We ran PBEsol on HSE06 geometries on a germanium atom occupying an yttrium lattice site neighboring interstitial oxygen in bixbyite yttrium(III) oxide (charge +2, spin 1/2, on the Y site with 6 O at a mean 2.28 Å, about C1 symmetry, nucleus: Y with 7 O at 2.23 to 2.54 Å, 2.26 Å from the atom with the most spin) (remark: the isotropic part lacks core polarization) and found that its isotropic ⁸⁹Y hyperfine coupling a is 3.57 MHz and its axial ⁸⁹Y hyperfine coupling b (A∥ = a + 2b) is 0.17 MHz.